DFT results

AgAuCa₄N₂ (space group Pm, monoclinic), neutral Ag vacancy (VAg), 32-atom cell, from the pure elements; PET-OMat-S (machine-learned potential); defect formation energy: 0.25 eV